First-principles data

## rhombohedral NaGeP [R3m]
DFT (PBEsol) results
CBM effective mass: 0.27 m_e

## SrCaS2 [R-3m]
MN15-L results
CBM effective mass: 0.42 m_e

## BaScCuTe3 [Cmcm]
DFT (r2SCAN) results
CBM effective mass: 0.58 m_e

## tetragonal CuMg2AlS4 [I-4]
r²SCAN+D4 results
CBM effective mass: 0.28 m_e

## LiCaP [P-62m]
hybrid DFT (HSE06) results
CBM effective mass: 0.37 m_e

## monoclinic TaNS [C2/m]
BLYP results
CBM effective mass: 1.31 m_e

## tetragonal AuReO4 [I-4]
mBEEF results
CBM effective mass: 1.06 m_e

## trigonal CsSrInI6 [P312]
DFT (r2SCAN) results
CBM effective mass: 0.87 m_e

## monoclinic Li2ScYSe4 [P2/m]
MGGAC results
remark: doubtful
CBM effective mass: 0.59 m_e

## rhombohedral Al5PAs3Sb [R3m]
r²SCAN+D3(BJ)-ATM results
CBM effective mass: 0.33 m_e

## rhombohedral In3GaTe2Se2 [R3m]
r²SCAN+D3(BJ) results
CBM effective mass: 0.12 m_e

## trigonal TlMgGaCl6 [P312]
DFT-LDA results
CBM effective mass: 1.02 m_e

## cubic ZrPtGe [F-43m]
hybrid DFT (HSE06) results
CBM effective mass: 0.92 m_e

## CaZnSe2 [R-3m]
r²SCAN+D3(BJ) results
CBM effective mass: 0.35 m_e

## CaZnP [C2/m]
r²SCAN+rVV10 results
remark: doubtful
CBM effective mass: 0.47 m_e

## rhombohedral Li4BaSb2 [R-3m]
SCAN+rVV10 results
CBM effective mass: 0.40 m_e